Simulation summary

MoN (P6_3/mmc) by DFT-r2SCAN → unscreened intraband plasma energy 6.84 eV, unscreened plasma energy (minimum over polarisation directions) 3.50 eV, lowest plasmon excitation energy 15.39 eV, localized surface plasmon resonance quality factor −ε1/ε2 at 633 nm 0.78, solar absorptance αs (opaque) 32 %, visible transmittance T_vis at a film thickness of 10 nm 36 %
Zr2MnRh (Fm-3m) by DFT-r2SCAN → unscreened intraband plasma energy 5.34 eV, lowest plasmon excitation energy 12.61 eV, localized surface plasmon resonance quality factor −ε1/ε2 at 633 nm 0.52, solar absorptance αs (opaque) 38 %, visible transmittance T_vis at a film thickness of 10 nm 31 %, mean interband ε″ (800–2500 nm) 34